{"formula": "LaRhGe3", "sg": "I4mm", "case": "-2.4% biaxial strain in the (110) plane", "xc": "AM05", "D(E) averaged from about 0.2 eV below to about 0.2 eV above E_F [states/eV per atom]": 0.354}
{"formula": "AgSbCl4", "sg": "C2/m", "case": "+3% biaxial strain in the (100) plane, other dimensions held", "xc": "PBE+D3(BJ)", "remark": "doubtful", "hole effective mass m_h* harmonically averaged over directions [mₑ]": 2.323}